Simulation summary

harmonic transition-state theory on rev-vdW-DF2 run on CH2C(CH2)NH* → CH2C(CH2)N* + H* on Cu(111) (remark: this method missed its lab check on barriers) finished: base-10 logarithm of the forward reaction rate constant in s⁻¹ at 200 °C = -2.5, base-10 logarithm of the forward reaction rate constant in s⁻¹ at 300 °C = 0.3, base-10 logarithm of the forward reaction rate constant in s⁻¹ at 400 °C = 2.2, log10 of the reverse rate constant in s⁻¹ at 300 °C, per site at unit coverages = 5.2
HSE run on alpha-quartz silicon dioxide, Ga_Si finished: distance between Ga and its nearest neighbor O in the +1 charge state = 1.74 Å, Ga off-site displacement, q = +1 = 0.24 Å, distance between Ga and its nearest neighbor O in the 0 charge state = 1.76 Å, Ga off-site displacement, q = 0 = 0.29 Å, distance between Ga and its nearest neighbor O in the -1 charge state = 1.80 Å, Ga off-site displacement, q = -1 = 0.10 Å